Computed values

According to r2SCAN+rVV10, manganese thiophosphate in No. 148 (600 K) has a cubic force at classical thermal amplitudes (% of harmonic) of 23, a percent of heat-carrying phonon scattering due to four-phonon processes of 14 and an off-diagonal contribution to lattice thermal conductivity in percent of 10. According to DFT-r2SCAN, AgCuF6Ga in No. 15 (300 K) has a lattice thermal conductivity of 1.2 W/(m·K), a κL (isotopically pure) of 1.2 W/(m·K), a polycrystalline lattice thermal conductivity (100 nm grain size) of 1.1 W/(m·K), a lattice contribution to the thermal diffusivity of 0.46 mm²/s, an isochoric heat capacity Cv of 2.61 MJ/(m³ K) and a heat-capacity-weighted anharmonic linewidth (% of frequency) of 6.1. According to r2SCAN+U, iron(III) phosphate in No. 63 has a r.m.s. amplitude of vibration of iron parallel to the a axis at 298 K of 0.081 Å, a u_rms(Fe) along b at 298 K of 0.065 Å, an rms displacement of Fe along c at 298 K of 0.068 Å, a r.m.s. amplitude of vibration of phosphorus parallel to the a axis at 298 K of 0.056 Å, a u_rms(P) along b at 298 K of 0.057 Å and an rms displacement of P along c at 298 K of 0.066 Å. At the HSE06 + spin-orbit coupling level, electrons in Zn2TiO4 in P4322 shows a peak relaxation-time-normalized power factor at room temperature of 4.9 ×10¹⁰ W/(m K² s), a peak relaxation-time-normalized power factor at 600 K of 11 ×10¹⁰ W/(m K² s) and a peak relaxation-time-normalized power factor at 900 K of 16 ×10¹⁰ W/(m K² s). At the r2SCAN and r2SCAN+rVV10 level, CuInSTe in No. 9 shows a largest ωLO among the polar modes of 316 1/cm. At the r2SCAN and r2SCAN+rVV10 level, LuPrSe3 in No. 63 shows a largest ωLO among the polar modes of 235 1/cm. At the HSE06 + spin-orbit coupling level, negative charge carriers (e⁻) in GaPd in No. 198 shows a Seebeck coefficient at 900 K and a carrier concentration of 1e+18 cm⁻³ of 23 uV/K, a Seebeck coefficient at 900 K and a carrier concentration of 1e+19 cm⁻³ of 23 uV/K, a Seebeck coefficient at 900 K and a carrier concentration of 1e+20 cm⁻³ of 22 uV/K and a Seebeck coefficient at 900 K and a carrier concentration of 1e+21 cm⁻³ of 21 uV/K. At the r2SCAN+rVV10 level, Bi3SbTe6 in R-3m shows an average phonon frequency of the Bi atoms of 68 1/cm, an average phonon frequency of the Sb atoms of 88 1/cm and an average phonon frequency of the Te atoms of 89 1/cm. According to r2SCAN+rVV10, SeTeW in No. 187 (300 K) has a frequency at 50% cumulative lattice thermal conductivity of 62 1/cm and a frequency at 90% cumulative lattice thermal conductivity of 100 1/cm. According to PBEsol + spin-orbit coupling, LaAu3In4 in P4/mmm has an electron-phonon resistivity at 300 K of 22.0 uOhm cm. At the DFT-r2SCAN level, Ba2BiDyO6 in No. 225 shows a shortest Bi–O distance of 2.09 Å, a shortest Dy–O distance of 2.21 Å and a shortest Ba–O distance of 3.04 Å. At the DFT-r2SCAN level, Cu2Se2SiTe2Zn in No. 42 shows a maximum thickness-shear electromechanical coupling coefficient k² of 0.2 %, a thin-film piezo coefficient e31f (max.) of 0.10 C m⁻² and a maximum thin-film energy harvesting figure of merit of 0.1 GPa. At the DFT-r2SCAN level, Nd2RhSi3 in P6/mmm shows a plasma frequency of 3.0 eV, a vF,rms of 0.38 ×10⁶ m/s, an electronic density of states N(EF) for both spin directions of 0.51 per eV per atom, a total e–ph coupling constant of 0.47, an electron–phonon transport coupling constant λtr of 0.46 and a λtr-weighted median phonon energy of 17 meV. According to r2SCAN+U, LuMoO4 in C2/c (remark: without LO-TO splitting) has an ω_max(Γ) of 808 1/cm. According to HSE06 + spin-orbit coupling, negative charge carriers (e⁻) in Cu2MgSnTe4 in No. 82 has a peak relaxation-time-normalized power factor at room temperature of 4.9 ×10¹⁰ W/(m K² s), a peak relaxation-time-normalized power factor at 600 K of 15 ×10¹⁰ W/(m K² s) and a peak relaxation-time-normalized power factor at 900 K of 29 ×10¹⁰ W/(m K² s). According to DFT-r2SCAN, B3Ti2 in No. 63 has a per-axis rms displacement of Ti atoms from equilibrium at 298 K of 0.047 Å and a per-axis rms displacement of B atoms from equilibrium at 298 K of 0.058 Å.